Simulation summary

We ran r2SCAN on Zn3Mn4N8 in P3m1 and found that its formation enthalpy is -0.14 eV per atom. When ScZr2V3N3 in Pmm2 is calculated with r2SCAN, the formation enthalpy is -1.35 eV per atom. When BeAl₆As₄Se₄ in F4̄3m, cubic is calculated with r2SCAN+rVV10, the formation enthalpy is -0.77 eV per atom. We ran HSE06 on LiNiScWO6 in R3 and found that its formation enthalpy is -2.43 eV per atom.